DFT results

Compound	Space group	Functional	CBM effective mass [mₑ]
hexagonal SrCaS2	P63/mmc, hexagonal	r2SCAN+rVV10	0.52
K2AtCl	R-3m	r2SCAN+rVV10	0.35
monoclinic C14H10O6U	C2/m, monoclinic	r2SCAN+rVV10	36.00
Y3Ga5TiO14	P321	r²SCAN	2.70
Fe2SiO4 olivine	-	r2SCAN+U	2.20
triclinic C11H10N2O2S2	P-1, triclinic	r2SCAN+rVV10	4.10
monoclinic ZnCr2(SeO3)4	Pc, monoclinic	r2SCAN+U	1.50
double perovskite K2NaAlH6	-	r²SCAN	0.41
C3H5N5O3Zn	Cc	r2SCAN+rVV10	2.60
triclinic AgFe2Mo3O12	P-1, triclinic	r2SCAN+U	19.00
orthorhombic Ca(ClO2)2	Ccce, orthorhombic	r2SCAN+rVV10	0.76
monoclinic In6SnTe10	C2, monoclinic	r2SCAN+rVV10	0.49
cubic YGaF6	Fm-3m, cubic	r²SCAN	0.62
monoclinic BaTh2S5	P21/c, monoclinic	r2SCAN+rVV10	0.88
rhombohedral Ba2TeS	R-3m, rhombohedral	r2SCAN+rVV10	0.42
orthorhombic KB3N2H12	Cmcm, orthorhombic	r²SCAN	0.80
triclinic C14H11Br2N3O2	P-1, triclinic	r2SCAN+rVV10	33.00
trigonal PrNdO2(CN2)	P3m1, trigonal	r²SCAN	1.10
orthorhombic K2NaTlP2	Ibam, orthorhombic	r2SCAN+rVV10	0.97
triclinic KIBr6	P1, triclinic	r2SCAN+rVV10	1.20
orthorhombic SrSnOTe	Pnma, orthorhombic	r2SCAN+rVV10	0.57
CaAtCl	C2/m	r2SCAN+rVV10	1.30
orthorhombic C5H4ClN3O2	Pnma, orthorhombic	r2SCAN+rVV10	5.50
monoclinic Na2SrThO4	P2/m, monoclinic	r²SCAN	0.50
Sr2Fe2O5	Ima2	r2SCAN+U	14.00
monoclinic TbCuSnS3	P21/m, monoclinic	r²SCAN	0.78
monoclinic KLiInAs2	C2/m, monoclinic	r2SCAN+rVV10	0.13
monoclinic Tl3CuCd2F9	C2/m, monoclinic	r²SCAN	2.60
Eu2SiO4(CO3)	P-1	r²SCAN	34.00
tetragonal Ba2HfVO6	I4/mmm, tetragonal	r2SCAN+U	0.99
C14H17ClO3S	P21	r2SCAN+rVV10	22.00
triclinic C8H18Br4Si2	P-1, triclinic	r2SCAN+rVV10	0.98